Calculated properties

compound  symmetry  case  theory  result
ordered W$_{0.5}$Mo$_{0.5}$O$_3$  P2$_1$/m, no. 11  +3% isotropic strain within the (001) plane  PET-MAD-S 1.6 (machine-learned potential)  strain energy 17.96 meV atom⁻¹; half-trace of the in-plane stress tensor (compression negative) 6.607 GPa
WNbS$_2$Se$_2$  -  ultrathin sheet, in-plane ε$_{xx}$ = ε$_{yy}$ = +0.75%  PET-OMat-S (machine-learned potential)  strain energy 1.342 meV atom⁻¹; mean normal membrane stress (tension positive) 0.895 N/m
ordered Hf$_{0.4}$Zr$_{0.6}$N  R$\bar{3}$m, no. 166  +3% isotropic strain within the (0001) plane  PET-MAD-S 1.6 (machine-learned potential)  strain energy 24.05 meV atom⁻¹; half-trace of the in-plane stress tensor (compression negative) 10.71 GPa
In$_2$NP  Pmc2$_1$, no. 26  ε = +2% along [100], all other strain components zero  SevenNet-l3i5+D3(BJ) (machine-learned potential)  strain energy 2.649 meV atom⁻¹; uniaxial stress (+ tensile, − compressive) 2.106 GPa
Zr$_2$Hf$_2$CN$_2$  R3m, no. 160  ε$_{biax}$ = +1.5% in the (0001) plane, all other strains zero  SevenNet-l3i5 (machine-learned potential)  strain energy 9.368 meV atom⁻¹; half-trace of the in-plane stress tensor (compression negative) 6.849 GPa
Ti6CN5  P2/m  +2.25% shear strain between [010] and [100]  PET-MAD-S 1.6 (machine-learned potential)  strain energy 2.364 meV atom⁻¹; shear component of the stress tensor 3.539 GPa
TaCaO$_3$  Pm$\bar{3}$m, no. 221  +1.5% [110] uniaxial strain  SevenNet-l3i5 (machine-learned potential)  strain energy 0.717 meV atom⁻¹; uniaxial stress (+ tensile, − compressive) 1.205 GPa
CrZr$_2$Hf  Pmmm, no. 47  -3% isotropic strain within the (010) plane  MACE-MPA-0 (machine-learned potential)  strain energy 15.16 meV atom⁻¹; half-trace of the in-plane stress tensor (compression negative) -3.926 GPa